## MnPt5Zn4 (P4/mmm)
r2SCAN results
Fermi-level DOS including spin-orbit effects: 0.25 per eV per atom
cohesive energy per atom with spin-orbit coupling (SOC): 4.11 eV atom⁻¹

## HoCuPb (P6_3mc)
r2SCAN results
Fermi-level DOS including spin-orbit effects: 0.12 per eV per atom

## CaBi2NpO8 (Cmmm)
r2SCAN results
Fermi-level DOS including spin-orbit effects: 0.14 per eV per atom

## TaMo8 (I4/mmm)
r2SCAN results
Fermi-level DOS including spin-orbit effects: 0.44 per eV per atom

## La6BiAs3P2 (C2/m)
r2SCAN+rVV10 results
Fermi-level DOS including spin-orbit effects: 0.08 per eV per atom

## PtAuSe4 (C2/m)
r2SCAN+rVV10 results
Fermi-level DOS including spin-orbit effects: 0.32 per eV per atom

## La2CuSn2 (C2/m)
r2SCAN results
Fermi-level DOS including spin-orbit effects: 0.35 per eV per atom

## PtCu6 (R-3m)
r2SCAN results
Fermi-level DOS including spin-orbit effects: 0.31 per eV per atom
cohesive energy per atom with spin-orbit coupling (SOC): 4.11 eV atom⁻¹

## BiOs2O6 (C2/c)
r2SCAN results
Fermi-level DOS including spin-orbit effects: 0.43 per eV per atom

## Ta4Nb4W (I4/mmm)
r2SCAN results
Fermi-level DOS including spin-orbit effects: 1.15 per eV per atom
cohesive energy per atom with spin-orbit coupling (SOC): 7.04 eV atom⁻¹

## Ta3Nb4W2 (C2/m)
r2SCAN results
Fermi-level DOS including spin-orbit effects: 1.06 per eV per atom
cohesive energy per atom with spin-orbit coupling (SOC): 7.04 eV atom⁻¹

## HfNiP (P6_3/mmc)
r2SCAN results
Fermi-level DOS including spin-orbit effects: 0.50 per eV per atom
cohesive energy per atom with spin-orbit coupling (SOC): 5.81 eV atom⁻¹